amorphous SiO2 with 4.1 OH per nm², gain peak (mostly the Si-O stretch of O bonded to Hf and Si) in the infrared difference spectrum (after less before, reacting groups only, field normal to the surface, 20 cm-1 line width) of the step O-H* + Hf(NEtMe)4 → O-Hf(NEtMe)3* + HNEtMe, 1.5 nm² cell; r2SCAN+rVV10 (remark: such values missed their lab check in r2SCAN+rVV10; one small patch, and a learned potential made the glass; the product may have lower forms); ν̃_harm 1074 1/cm
(0001) face of beta-Si3N4 carrying 6.0 NH2 sites and 6.0 NH sites per nm², band of the rock of CH2 bonded to C and Si (mixed with the bend of NH bonded to two Si; rock of CH2 bonded to two C; the lower in wavenumber of 2 such; one mode per cell) at the reacting site after the step N-H* + Si(nPr)Cl3 → N-Si(nPr)Cl2* + HCl, 1.5 nm² surface cell; r2SCAN+rVV10 (remark: such values missed their lab check in r2SCAN+rVV10; the product may have lower forms; less sure, as it couples to atoms that were held); ν̃_harm 681 1/cm